DFT results

| Formula | Symmetry | Case | Theory | Result |
|---|---|---|---|---|
| ZnTe | F-43m | +2.4% uniaxial strain along [110], other dimensions held | Stillinger-Weber (force field) | strain energy per atom 4.199 meV per atom; uniaxial stress (tension positive) 2.016 GPa |
| Ti3W5 | No. 229 | - | EAM (force field) | lowest Γ-point phonon frequency excluding acoustic modes (imaginary reported as negative) 114.8 1/cm |
| GaInBi2 | R3m | - | SevenNet-l3i5 (machine-learned potential) | lowest Γ-point phonon frequency excluding acoustic modes (imaginary reported as negative) 25.27 1/cm |
| TiSnS2Te2 | P3m1 | - | rVV10 | bulk modulus 34 GPa |
| Al6CoIr2Ti3 | No. 65 | at 20 gigapascals | PBEsol | cell volume per atom 13 Å³ per atom |
| AlB4N5 | No. 160 | at 10 gigapascals | GFN1-xTB (tight binding) | calculated lowest direct bandgap 1.181 eV |
| HfCuSn | P-6m2 | - | r²SCAN | cell volume per atom 18 Å³ per atom |
| NiPd2Sn4 | No. 166 | - | MACE-MPA-0 (machine-learned potential) | lowest Γ-point phonon frequency excluding acoustic modes (imaginary reported as negative) 61.67 1/cm |